Calculated properties

When tetragonal (P4mm) PbTiO$_3$(001) sandwiched between short-circuited Pt(001) electrodes (17 cation planes thick, ending in TiO2, fcc Pt strained to fit the film, abrupt single-domain model, with Hf in place of all the outermost cations at its top interface, polarized away from the top interface) is calculated with RPBE on r2SCAN+rVV10 geometries (remark: not checked against measurements), the out-of-plane electric field in the film (negative when opposite to the polarization) is -0.3 MV/cm. When the reaction N-H* + ZrCl4 → N-ZrCl3* + HCl (first ligand exchange) on α-cristobalite SiO2(101) with 4.9 NH2 per nm² (1.63 nm² cell) is calculated with transition-state theory on RPBE//r2SCAN+rVV10 (remark: r2SCAN+rVV10 missed its lab check on barriers; the products lie above the transition state; the surface is metastable, as it has a lower form), the log10 of the pseudo-first-order rate constant (s⁻¹) for reaction of a free site with the gas at 1 Torr and 400 °C is -7.4. When the •Si≡Si3 defect near the SiO$_2$/Si(001) interface in model 3 (0.8 Å into the Si from interface 2, total charge +1, reaction: Si-H + H on an anion → bare Si + H2) is calculated with HSE06 + transition-state theory with a kT/h prefactor (remark: one path at one site in one model; the H2 is bound to the site; this method missed its lab check), the log10 k_−1 (k_−1 in s⁻¹, reverse step, ZPE-corrected) at 125 °C is 9.8 and the log10 k_−1 (k_−1 in s⁻¹, reverse step, ZPE-corrected) at 400 °C is 11.3. We ran HSE06 on r2SCAN geometries on a Zn atom (bonded to 5 O at 1.99 to 2.21 Å) in InGaZnO$_4$ in the amorphous state (defect-free, quenched sample 5) (remark: such values missed their lab check; a learned potential made the glass) and found that its ⁶⁷Zn quadrupole coupling C_Q (eQV_zz/h) is 19.5 MHz.